First-principles data

Calculations on oxygen vacancy in amorphous indium–gallium oxide (In:Ga atomic ratio 1:2) (S5 (180-atom structural model)) with HSE06 + transition-state theory with r2SCAN prefactors (remark: a learned potential made the glass; not checked against measurements) yield a log₁₀(D / cm² s⁻¹) in charge state +2 at 100 °C of -16.5, a log₁₀(D / cm² s⁻¹) in charge state +2 at 200 °C of -13.4, a log₁₀(D / cm² s⁻¹) in charge state +2 at 300 °C of -11.4 and a log₁₀(D / cm² s⁻¹) in charge state +2 at 400 °C of -10.0. Calculations on the reaction Fe* + 2 Cl* + PMe3(g) → Fe vacancy + FeCl2(PMe3)(g) at a top Fe atom (originally bonded to 5 Cl) on FeCl₂(101̄4) surface (1.50 nm² supercell) with RPBE//r2SCAN+rVV10 (remark: not checked against measurements; includes a rearrangement of the surface; its electronic state is in doubt; the vacancy's form may be peculiar to r2SCAN+rVV10) yield a ΔE_overall per atom removed of -0.88 eV. Calculations on a Zn atom (bonded to 4 O; 3.10 Å from the defect) at interstitial H (charge -1; as H on metal; nearest metals Ga at 1.6 Å, In at 2.9 Å, Zn at 2.9 Å, In at 3.1 Å and Zn at 3.1 Å) in low-density amorphous structure of InGaZnO₄ at 4.75 grams per cubic centimetre with HSE06 on r2SCAN geometries (remark: such values missed their lab check; a learned potential made the glass; the structure isn't a minimum in HSE06; usually not the lowest form at this charge; includes a lasting rearrangement of the glass) yield a C_Q(⁶⁷Zn) of 18.5 MHz. With transition-state theory on RPBE//r2SCAN+rVV10, we obtain for the reaction N-H* + TiCl4 → N-TiCl3* + HCl (first ligand exchange) on TiN(111), with a full layer of NH in the places of the next N (0.93 nm² cell) (remark: r2SCAN+rVV10 missed its lab check on barriers; a higher saddle may lie on the way; a lower path may exist) a log10(rate/s⁻¹) per free site from the gas at 1 Torr, 200 °C of -14.6, a log10(rate/s⁻¹) per free site from the gas at 1 Torr, 300 °C of -11.9, a log10(rate/s⁻¹) per free site from the gas at 1 Torr, 400 °C of -9.9, a log₁₀ of the first-order rate constant for reaction from the adsorbed state, in s⁻¹, at 100 °C of -11.2, a log₁₀ of the first-order rate constant for reaction from the adsorbed state, in s⁻¹, at 200 °C of -6.5 and a log₁₀ of the first-order rate constant for reaction from the adsorbed state, in s⁻¹, at 300 °C of -3.5. With r2SCAN+rVV10, we obtain for (0001)-oriented wurtzite AlN between short-circuited nitrogen-terminated VN(111) electrodes (8 cation planes thick, rock-salt VN strained to fit the film, abrupt single-domain model, at the interface that the polarization points away from) (remark: not checked against measurements; the electrode is strained by up to 5.6%; an electrode reconstructed) a number of contacts from film Al to electrode V, normalized by interface area of 15.4 per nm², a shortest Al(film)–V(electrode) distance of 2.63 angstrom and a ⟨d⟩ of Al(film)–V(electrode) contacts of 3.01 angstrom. Calculations on Hf(OEt)4 adsorbed on bare Ru(0001) (non-dissociative adsorption, θ = 0.63 nm⁻²) with r2SCAN+rVV10 yield a surface distortion energy of 0.26 eV, a ΔE_def of the adsorbate of 2.61 eV, an adsorbate-surface interaction energy E_int at the adsorbed geometry of -6.26 eV and a dispersion component of the adsorption energy from the nonlocal correlation functional of -1.34 eV. With detailed balance with unit sticking on r2SCAN+rVV10//rev-vdW-DF2, we obtain for CH₃C(O)NCH₂ on Rh(111) (remark: the same calculation in rev-vdW-DF2 missed its lab check on binding energies; the slab's lower magnetic state isn't used) a log10 k_des (s⁻¹) at 200 °C of -10.6, a log10 k_des (s⁻¹) at 300 °C of -5.5 and a log10 k_des (s⁻¹) at 400 °C of -1.8. With r2SCAN ΔSCF, we obtain for a Pt atom (bonded to 1 Si at 2.29 Å and 9 Pt at 2.69 to 3.01 Å; 0.3 Å outside the electrode's outer plane) in a stack of Pt(111)/amorphous SiO₂/Pt(111) stack (remark: atoms' shifts narrowly missed their lab check; one small model of the interface; the stack has a lower, rebuilt form) a shift in Pt 4f binding energy from its average over the electrode's interior platinum atoms of 0.27 eV. With r2SCAN on r2SCAN+rVV10 geometries, we obtain for intact adsorbed O3 on Ir(111) slab with a p(2×2) array of O adatoms in threefold fcc positions (¼ monolayer) (surface coverage 0.98 nm⁻²) (remark: at best metastable, as a reacted form is lower) a post-adsorption work function φ of 5.93 eV. Calculations on an Cu atom inserted into amorphous MgAl₂O₄ (charge 0 e, most stable site in each amorphous cell, cell-averaged) with HSE06 on r2SCAN geometries (remark: not checked against measurements; a learned potential made the glass) yield an E_sol vs. isolated Cu atom of -0.23 eV. Calculations on H₂O/chlorinated m-HfO₂(1̄11) with 2.3 terminal + 6.9 bridging Cl nm⁻² (non-dissociative adsorption, θ = 0.76 nm⁻²) with r2SCAN+rVV10 (remark: not checked against measurements) yield an electronic adsorption energy ΔE_ads, exothermic negative of -0.39 eV. With r2SCAN+rVV10//rev-vdW-DF2, we obtain for the reaction WO(CH3)F3* + H* → WOF3* + CH4* on W(110) (remark: the same calculation in rev-vdW-DF2 missed its lab check) a reaction barrier referenced to the separately adsorbed reactants of 1.35 eV. Calculations on Pd at the Si position in α-quartz SiO₂ (space group #154) (total magnetization (μB): 0 for q = -2, 1 for q = -3) with DFT (r2SCAN) (remark: a lower electronic state was found; an unsure charge correction; one charge would lose its carrier to a band; a lower state was found; such values missed their lab check) yield a Franck–Condon relaxation energy in charge state -2 after a vertical transition from charge state -3 of 2.60 eV. With r2SCAN ΔSCF on r2SCAN+rVV10 geometries, we obtain for a C atom (in C3H9Si; bonded to 3 H and Si; one of 3 alike) of the adsorbed product of the step SiMe3(NMe2) → SiMe3* + NMe2* on bare Si(100) p(2×2) surface with tilted dimers (surface coverage 0.85 nm⁻²) (remark: not checked against measurements; the product may have lower forms) a binding-energy offset of the C 1s XPS peak from that of C bonded to 3 H and one Si in gas-phase N-(trimethylsilyl)dimethylamine of -0.46 eV, an initial-state C 1s CLS (ref.: C bonded to 3 H and Si in gas-phase DMATMS) of 1.08 eV and a C 1s final-state shift relative to C bonded to 3 H and Si in gas-phase DMATMS of -1.54 eV. Calculations on the breaking of the Sc-O bond in a cluster model of Sc₂O₃, Sc(OH)₂(H₂O)-OSc(OH)₂(H₂O), on reaction with H₃PO₄ in the aqueous phase (3 additional explicit water molecules, 1 M etchant, pathway in which the metal first binds the incoming group) with ωB97M-V/C-PCM//B3LYP-D4 (remark: this method missed its lab check; the metal has fewer neighbors than in many solids, so may react far more easily than its film; the metal may hold too few waters; ωB97M-V's barriers on metals are below measured ones; forms with a further bridge, which can be much lower, were left out) yield a free energy of activation ΔG_act (25 °C, max. rise from reactants or any prior minimum) of 68.2 kJ/mol and a log10 of the pseudo-first-order Eyring rate constant per bond in s⁻¹ at 25 °C and 1 mol/L etchant of 0.9. With RPBE at r2SCAN's lattice, we obtain for B at the C position adjacent to a H interstitial defect in 4H-SiC (space group #186) (4H polytype, charge 0, Cs symmetry, local vibrational mode: the 2nd highest of 2, a bend or wag of H across its bond to B) a harmonic vibrational wavenumber of 1508 cm^-1. Calculations on the reaction HfCl4 → HfCl3* + Cl* on hydroxyl-covered wurtzite ZnO(0001) (bridging OH coverage 5.6 nm⁻²) (surface cell area 1.08 nm²) with ωB97M-V//r2SCAN+rVV10 (remark: r2SCAN+rVV10 missed its lab check on barriers; includes a rearrangement of the surface; the polar slab has an unscreened field) yield an activation energy from the adsorbed state of 0.33 eV. Calculations on Zn in place of one Co atom in the top plane of the ferromagnetic Co(0001) surface with BEEF-vdW on rescaled rev-vdW-DF2 geometries (remark: the same calculation in rev-vdW-DF2 missed its lab check on pure metals) yield a substitution energy of Zn for Co relative to solid Zn and ferromagnetic bulk Co of -0.50 eV and a seg. energy (ref. like site at depth 4.0 Å, negative favors this site) of -0.71 eV. With scalar-relativistic Hartree-Fock, we obtain for the O–Ar pair (neutral atoms, isolated) (lowest state found, referenced to the free atoms) (remark: not checked against measurements) a pair potential V(r) at r = 0.35 Å of 961.8 eV, a pair potential V(r) at r = 0.4 Å of 697.8 eV, a pair potential V(r) at r = 0.45 Å of 525.1 eV, a pair potential V(r) at r = 0.5 Å of 404.6 eV, a pair potential V(r) at r = 0.6 Å of 237.8 eV and a pair potential V(r) at r = 0.7 Å of 134.4 eV. With ωB97X-D3(BJ), we obtain for the TS of the ligand exchange WF₆(g) + Zn(C₂H₅)₂(g) → W(C₂H₅)F₅(g) + Zn(C₂H₅)F(g) (singlet pathway) a length of the W-F bond being cleaved of 1.89 angstrom, a bond order (Mayer) of the W–F bond undergoing cleavage of 0.91, a length of the Zn-C bond being cleaved of 2.00 angstrom, a bond order (Mayer) of the Zn–C bond undergoing cleavage of 0.77, a forming W–C bond length of 2.91 angstrom and a MBO(W···C) for the bond being formed of 0.28. Calculations on CHCCC(ads) → CHC(ads) + C2(ads) on Mo(110) with rev-vdW-DF2 (remark: not checked against measurements) yield an energy of reaction with all species adsorbed separately of -0.93 eV. Calculations on a Ga atom (bonded to 4 O at 1.83 to 1.88 Å) in amorphous InGaZnO_x (In/Ga/Zn molar ratio 2/1/1) (sample 6, generated by quenching, no defect introduced) with DFT (r2SCAN) (remark: such values missed their lab check; a learned potential made the glass) yield a ⁷¹Ga NMR quadrupolar coupling parameter C_Q of 18.8 MHz and an EFG asymmetry parameter η of 0.57. With a collision-limit estimate on ωB97M-V//PBE0-D3(BJ), we obtain for the gas-phase reaction V(NtBu)F3 → V(NtBu)F2 + F (remark: not checked against measurements) an upper bound on log10(k∞/s⁻¹) at 200 °C of -34.0, an upper bound on log10(k∞/s⁻¹) at 300 °C of -24.9 and an upper bound on log10(k∞/s⁻¹) at 400 °C of -18.5. With ωB97M-V/C-PCM//B3LYP-D4, we obtain for Si nitride Si-N scission by HF (Si(NH₂)F₂-NH₂ cluster, aqueous phase) (3 extra explicit H2O, [etchant] = 1 M, associative pathway) (remark: this method missed its lab check; ωB97M-V's Si-N barriers are far below those from measured etch rates) a free energy of activation ΔG_act (25 °C, max. rise from reactants or any prior minimum) of 49.8 kJ/mol and a log10 of the pseudo-first-order Eyring rate constant per bond in s⁻¹ at 25 °C and 1 mol/L etchant of 4.1. Calculations on an isolated pair of neutral Nb and Re atoms (lowest electronic state found, relative to the separate atoms) with scalar-relativistic Hartree-Fock (remark: not checked against measurements) yield a pair potential V(r) at r = 0.35 Å of 10322.8 eV, a pair potential V(r) at r = 0.4 Å of 7084.8 eV, a pair potential V(r) at r = 0.45 Å of 4961.8 eV, a pair potential V(r) at r = 0.5 Å of 3495.1 eV, a pair potential V(r) at r = 0.6 Å of 1853.7 eV and a pair potential V(r) at r = 0.7 Å of 1062.2 eV. With rev-vdW-DF2, we obtain for Al(N(CH₃)₂)(CH₃)* decomposition to Al(N(CH₃)₂)* and CH₃* on aluminum-terminated Al₃Ta(110) (remark: this method puts whole depositions too far uphill) an energy of reaction with all species adsorbed separately of 0.83 eV. With r2SCAN+rVV10//rev-vdW-DF2, we obtain for AlH(CH3)2 adsorbed on Al-terminated θ-CuAl2(001) precovered with 2.2 acac per nm² (1.83 nm² cell, acac: acetylacetonate) (remark: the same calculation in rev-vdW-DF2 missed its lab check on clean surfaces; the surface itself rearranges; the layer rearranges into a lower form than its reference) an adsorbate binding energy (negative = attractive) of -1.65 eV. With r2SCAN+rVV10, we obtain for single Cs atom on freestanding monolayer 1H-MoS₂ with one Mo and three adjacent S atoms removed from the upper face (adsorbed from above) (remark: this method missed its lab check) an out-of-plane position relative to the sheet centre plane of 3.46 angstrom. Calculations on an O atom (bonded to 1 In, 1 Ga and 1 Zn; 3.10 Å from the defect) at an O vacancy (charge 0; the missing O was bonded to 3 Ga; nearest metals Ga at 1.4 Å, Ga at 1.6 Å, Ga at 2.1 Å, Ga at 2.8 Å and Ga at 3.4 Å) in amorphous In-Ga-Zn oxide (In:Ga:Zn = 1:4:1) with HSE06 on r2SCAN geometries (remark: such values missed their lab check; a learned potential made the glass) yield a ¹⁷O C_Q of 5.37 MHz. Calculations on the gas-phase dissociative electron attachment e⁻ + CoCl2(PMe3) → CoCl(PMe3)⁻ + Cl with PBE0-D3(BJ)//ωB97X-D3(BJ) (remark: not checked against measurements; a ground state's spin is unsure) yield a thermochemical threshold E_th(0 K) of 3.31 eV. With DFT (r2SCAN), we obtain for the Ti-Ti pair (Ti on Cu's site) in Cu (space group Fm-3m) (108-site supercell, 2.71 Å apart, on lattice sites 2.53 Å apart, sharing 4 host neighbours, parallel moments) a V_rel(pair) − ΣV_rel(isolated defects) of 0.9 Å3, a maximum displacement d_max of the host atoms of 0.08 angstrom, a partial charge on titanium from Bader analysis of 1.29 e, a minimum Ti-Cu distance of 2.52 angstrom and an offset Δr(Ti) from the lattice site of 0.09 angstrom. Calculations on the aqueous cleavage of the Si-O bond of Si(NHSiH3)(OSiH3)(OH)-OSiH3 (a cluster model of silicon oxynitride) by acid hydrolysis with H3O⁺ (3 further explicit waters, etchant at 1 mol/L, associative path) with LC-ωPBE-D3(BJ)/SMD//B3LYP-D4 (remark: this method missed its lab check) yield a free energy of activation ΔG_act (25 °C, max. rise from reactants or any prior minimum) of 60.8 kJ/mol and a log10 of the pseudo-first-order Eyring rate constant per bond in s⁻¹ at 25 °C and 1 mol/L etchant of 2.1.